DFT results

Compound & Symmetry & Functional & Remark & Result & observed \\
\hline
europium monoxide & No. 225 & GGA-PBE & - & largest local moment 6.58 μB; saturation magnetisation μ_0M_s 2.50 T; magnitude of the spin polarization at the Fermi level 83 %; energy of the lowest non-ferromagnetic order relative to the ferromagnetic state 18 meV per magnetic atom & ordered moment 6.9 μB (rock salt, for Eu), saturation magnetisation 2.4 T (extrapolated to 0 K) \\
monoclinic MnSb₂S₄ & - & r²SCAN+rVV10 & - & largest local moment 4.11 μB; saturation magnetisation μ_0M_s 0.00 T; energy of the lowest non-ferromagnetic order relative to the ferromagnetic state -119 meV per magnetic atom & - \\
MnPdHg₈ & No. 221 & r²SCAN & - & largest local moment 3.92 μB; saturation magnetisation μ_0M_s 0.00 T; magnitude of the spin polarization at the Fermi level 0.0 %; energy of the lowest non-ferromagnetic order relative to the ferromagnetic state -74 meV per magnetic atom & - \\
quadruple perovskite YCu₃Cr₄O₁₂ & - & r²SCAN+U & - & largest local moment 2.21 μB; saturation magnetisation μ_0M_s 0.00 T; energy of the lowest non-ferromagnetic order relative to the ferromagnetic state -120 meV per magnetic atom & - \\
Rb2TcOF4 & Immm & r²SCAN & - & largest local moment 1.18 μB; saturation magnetisation μ_0M_s 0.00 T & - \\
CoFe₃O₆ & No. 33 & r²SCAN & - & largest local moment 3.68 μB; saturation magnetisation μ_0M_s 0.00 T; energy of the lowest non-ferromagnetic order relative to the ferromagnetic state -324 meV per magnetic atom & - \\
MnV₃(OH)₁₂ & No. 1 & r²SCAN+U+rVV10 & - & largest local moment 4.08 μB; saturation magnetisation μ_0M_s 0.55 T; energy of the lowest non-ferromagnetic order relative to the ferromagnetic state 3 meV per magnetic atom & - \\
Re7CoN2 & C2/m & r²SCAN & the magnetic order is undecided & largest local moment 1.84 μB; saturation magnetisation μ_0M_s 0.00 T; magnitude of the spin polarization at the Fermi level 0.0 %; energy of the lowest non-ferromagnetic order relative to the ferromagnetic state -1 meV per magnetic atom & - \\
EuIrGaSn & No. 36 & DFT-LDA & - & largest local moment 6.61 μB; saturation magnetisation μ_0M_s 1.00 T; magnitude of the spin polarization at the Fermi level 45 %; energy of the lowest non-ferromagnetic order relative to the ferromagnetic state 7 meV per magnetic atom & - \\
Li₂Fe₂OSe₃ & No. 7 & r²SCAN & - & largest local moment 3.28 μB; saturation magnetisation μ_0M_s 0.00 T; energy of the lowest non-ferromagnetic order relative to the ferromagnetic state -423 meV per magnetic atom & - \\
FeTiF₆ & No. 148 & r²SCAN & - & largest local moment 3.57 μB; saturation magnetisation μ_0M_s 0.43 T; energy of the lowest non-ferromagnetic order relative to the ferromagnetic state 13 meV per magnetic atom & - \\
ordered CeSb₀.₅P₀.₅ & No. 166 & GGA-PBE & - & largest local moment 0.67 μB; saturation magnetisation μ_0M_s 0.15 T; magnitude of the spin polarization at the Fermi level 75 %; energy of the lowest non-ferromagnetic order relative to the ferromagnetic state 0.0 meV per magnetic atom & - \\